Calculated properties

| Compound | Symmetry | Case | Theory | Surface energy γ [J m-2] |
|---|---|---|---|---|
| tetragonal B2C5Pr5 | P4/ncc | (100) facet, outermost layer Pr, subsurface C and B | r2SCAN | 1.31 |